Calculated properties

formula  theory  remark  segregation energy from the energetically most favorable site in bulk copper (negative if exothermic) [eV]
Mn diffusion along the Σ11 [1-10] symmetric tilt boundary with a (332) boundary plane in fcc Cu  DFT (r2SCAN)  this method missed its lab check  -0.25